formula & case & theory & result \\
\hline
second transition state in the aqueous cleavage of the Si-Si bond of Si(OH)3-SiH3 (a cluster model of silicon) by F⁻ & 4 further explicit waters, etchant at 1 mol/L, associative path; at this point: Si-Si breaks & B3LYP-D4/C-PCM & internuclear distance of the scissile Si–Si bond to the leaving group 3.165 Å; modulus of the imaginary frequency ω_i 135 cm-1 \\
third transition state in the aqueous cleavage of the Si-Si bond of Si(OH)3-SiH3 (a cluster model of silicon) by OH⁻ & 3 further explicit waters, etchant at 1 mol/L, associative path; at this point: H transfer & B3LYP-D4/C-PCM & internuclear distance of the scissile Si–Si bond to the leaving group 4.080 Å; modulus of the imaginary frequency ω_i 1005 cm-1 \\
gaseous Si(SiH3)F3 & - & PBE0-D3(BJ) & Si-Si distance (centre to ligand) 2.328 Å; Si-L bond length (L bound through F) 1.582 Å; intrinsic atomic orbital (IAO) charge of the central Si atom 1.68 e; Bader charge of the central Si atom 2.04 e \\
first transition state in the aqueous oxidation of the Si-Si bond of SiF3-Si(SiH3)3 (a cluster model of silicon) by H2O2 & 3 further explicit waters, etchant at 1 mol/L, multistep oxidation; at this point: Si-O forms and H transfer & B3LYP-D4/C-PCM & internuclear distance of the scissile Si–Si bond to the leaving group 2.353 Å; modulus of the imaginary frequency ω_i 496 cm-1; Si-O distance (forming bond) 1.910 Å; attack angle relative to the bond to the leaving group 88 ° \\
second intermediate in the aqueous oxidation of the Si-Si bond of SiH2(OH)-SiH2OH (a cluster model of silicon) by H2O2 & 3 further explicit waters, etchant at 1 mol/L, multistep oxidation; at this point: adduct & B3LYP-D4/C-PCM & internuclear distance of the scissile Si–Si bond to the leaving group 2.355 Å \\
intermediate in the aqueous oxidation of the Si-Si bond of Si(GeH3)(SiH3)(OH)-SiH3 (a cluster model of SiGe) by HO2⁻ & 3 further explicit waters, etchant at 1 mol/L, multistep oxidation; at this point: adduct & B3LYP-D4/C-PCM & internuclear distance of the scissile Si–Si bond to the leaving group 2.356 Å \\
third transition state in the aqueous cleavage of the Si-Si bond of SiH2(OH)-SiH2OH (a cluster model of silicon) by OH⁻ & 3 further explicit waters, etchant at 1 mol/L, associative path; at this point: H transfer & B3LYP-D4/C-PCM & internuclear distance of the scissile Si–Si bond to the leaving group 4.000 Å; modulus of the imaginary frequency ω_i 1010 cm-1 \\
intermediate in the aqueous cleavage of the Si-Si bond of Si(OH)3-SiH3 (a cluster model of silicon) by H2F3⁻ & 3 further explicit waters, etchant at 1 mol/L, associative path; at this point: adduct & B3LYP-D4/C-PCM & internuclear distance of the scissile Si–Si bond to the leaving group 2.355 Å; Si–F distance to the incoming group 1.773 Å; angle between the newly formed bond and the leaving-group bond 87 ° \\